Computed values

1. orthorhombic PtNiW2 (Pmmm, orthorhombic): MACE-MPA-0 (machine-learned potential) G_VRH 88.63 GPa, VRH Young's modulus 242.4 GPa, νH 0.368, polycrystalline longitudinal elastic wave velocity vl 4.881 km/s, transverse sound velocity vt of the polycrystalline aggregate 2.234 km/s, θD from the mean sound velocity 307.2 K
2. monoclinic LiNaBF5 (C2/c, monoclinic): PET-MAD-S 1.6 (machine-learned potential) G_VRH 20.33 GPa, VRH Young's modulus 50.77 GPa, largest normal-mode wavenumber at the simulation cell's Brillouin-zone center 1072 1/cm, νH 0.249, polycrystalline longitudinal elastic wave velocity vl 4.927 km/s, transverse sound velocity vt of the polycrystalline aggregate 2.849 km/s